First-principles data

r2SCAN gives WTiTa (Imma, orthorhombic) a density of 13.45 g/cm³, a mean distance to the nearest neighbour of 2.751 Å, a lattice constant a of 5.166 Å, a lattice constant b of 5.328 Å, a lattice constant c of 7.406 Å and a mean distance from the Ta site to its 16 nearest neighbours of 3.109 Å.